## α-Al2O3 [R-3c, rhombohedral], Mn interstitial, dopant-favourable growth limit, μ_Mn − μ_Mn(elemental) = 0 eV
r2SCAN with HSE06 band edges results
remark: a lower state may be missing; an unsure finite-size correction; not checked against measurements
E_f(q = +4, EF = E_VBM): -7.17 eV
E_f(q = +3, EF = E_VBM): -5.90 eV

## the gas-phase dissociation Si(OMe)3(StBu) → Si(OMe)2(StBu) + OCH3
ωB97M-V//ωB97X-D3(BJ) results
remark: not checked against measurements
BDE(0 K): 5.21 eV

## polar orthorhombic (Pca21) Hf0.5Zr0.5O2 with Al on 6.25% of the cation sites, Ge on 3.12% of the cation sites and compensating vacancies on 1.56% of the O sites, stress-free, one quasi-random Zr15Hf14Al2GeO63 cell, uniform polarization reversal through the tetragonal structure
r2SCAN+rVV10 results
remark: not checked against measurements; the tetragonal structure is distorted
ferroelectric switching energy barrier: 54.1 meV per formula unit
reaction energy of polarization switching, E_final − E_initial, without dopant rearrangement: 50.0 meV per formula unit
Ps = ΔP/2 along the c axis: 38.3 μC/cm²

## bare W(110), ordered monolayer of the alkyne C8H6 (R-C≡CH → RCC* + ½ H2, R = phenyl), 3.54 molecules per nm², 1 per cell
optB88-vdW on rev-vdW-DF2 geometries results
remark: not checked against measurements
grafting energy per molecule from the vapour onto the ungrafted surface (favourable when negative): -4.00 eV

## Pd3Be [Cmcm, orthorhombic], r2SCAN cell and atomic positions, with b > c > a
r2SCAN with spin–orbit coupling + Boltzmann transport with a constant relaxation time results
remark: the same calculation in r2SCAN missed its lab check on Hall coefficients for a constant mean free path
ordinary Hall coefficient for B ∥ a and ωcτ ≪ 1 at 295 K (RH < 0 for electrons): -1.66 ×10⁻¹⁰ m³/C
ordinary Hall coefficient R0 at 295 K in a weak field parallel to b (negative for electron-like carriers): -2.28 ×10⁻¹⁰ m³/C
low-field ordinary RH (295 K, H ∥ c): -1.52 ×10⁻¹⁰ m³/C
ordinary Hall coefficient R0 in the weak-field limit at 295 K, averaged over directions (negative for electron-like carriers): -1.82 ×10⁻¹⁰ m³/C

## amorphous In-Ga-Zn oxide (In:Ga:Zn = 5:1:3), O atom (bonded to 1 In and 3 Zn; 3.05 Å from the defect) at an O vacancy holding one H (charge +1; as H on metal; the missing O was bonded to 2 In, 1 Ga and 1 Zn; nearest metals Ga at 2.0 Å, In at 2.3 Å, In at 2.5 Å, Zn at 2.5 Å and In at 3.4 Å)
LAK on r2SCAN geometries results
remark: such values missed their lab check; a learned potential made the glass
¹⁷O QCC (C_Q): 1.34 MHz

## Si [Fd-3m], interstitial Au at the intrinsic stacking fault on (111), charge +1, relative to its lowest site in the bulk
HSE06 on r2SCAN geometries (VASP) results
remark: not checked against measurements
site energy at 0.0 Å from the fault center with 6 Si neighbors: -0.256 eV

## low-density amorphous structure of InGaZnO4 at 4.75 grams per cubic centimetre, In atom (neighbours O at 2.06, 2.10 and 2.26 Å; nearest metal Zn at 2.76 Å; 2.35 Å from the defect) with the most spin in its sphere at an O vacancy holding one H (charge 0; as H on metal; the missing O was bonded to 2 In and 1 Zn; nearest metals Zn at 1.7 Å, In at 2.3 Å, In at 2.4 Å, Ga at 3.2 Å and Ga at 3.7 Å)
r2SCAN results
remark: a learned potential made the glass; this form is never the stable one in HSE06
s-channel spin population in the atom's projector augmented-wave sphere: 0.149 electrons
atomic p spin population (PAW sphere): 0.071 electrons
d component of the site-projected spin magnetisation (PAW sphere): 0.009 electrons

## Zn(C2H5)2 adsorbed on Ir(111) precovered with 15.5 Zn per nm², 1.03 nm² cell
r2SCAN+rVV10//rev-vdW-DF2 results
remark: the same calculation in rev-vdW-DF2 missed its lab check on clean surfaces; an adsorbed state may be short-lived; it may split as it lands
coverage-induced change in adsorption energy from the clean surface (positive if weaker): 1.80 eV

## Ga–Sb bond cleavage in GaCl2(H2O)-SbH2 (a cluster model of GaSb) by HF in aqueous solution, 3 additional explicit water molecules, 1 M etchant, pathway in which the metal first binds the incoming group
PBE0-D3(BJ)/SMD//B3LYP-D4 results
remark: this method missed its lab check; includes the metal's uptake of water; the metal may hold too few waters
relative Gibbs energy of the post-reaction complex (25 °C, separated reactants as zero): 3.9 kJ/mol

## m-HfO2, Ca-for-Hf substitution, charge state -2, free-carrier scattering neglected, defect concentration 1 × 10²⁰ cm⁻³, T = 300 K, RTA
r2SCAN + T-matrix and Boltzmann transport results
remark: this method missed its lab check on dopants that give free carriers; the defect's scattering is probably a little low; the host's anharmonic force constants fit less well than usual
phonon frequency at 50% thermal conductivity accumulation: 2.2 THz
phonon mean free path Λ corresponding to a normalized cumulative thermal conductivity of 50%: 42 nm

## short-circuited NiSi2(111)/wz-Al0.67Sc0.33N(0001)/NiSi2(111) heterostructure with each electrode terminated by its Si plane, 8 cation planes thick, ordered alloy with zigzag chains of the rarer cation, fluorite-type NiSi2 strained to fit the film, abrupt single-domain model, planes counted from the interface that the polarization points away from
r2SCAN+rVV10 results
remark: not checked against measurements
avg. cation Bader charge, cation plane no. 1: 2.22 e
avg. cation Bader charge, cation plane no. 2: 2.23 e
avg. cation Bader charge, cation plane no. 3: 2.23 e
avg. cation Bader charge, cation plane no. 4: 2.23 e
avg. cation Bader charge, cation plane no. 5: 2.23 e
avg. cation Bader charge, cation plane no. 6: 2.23 e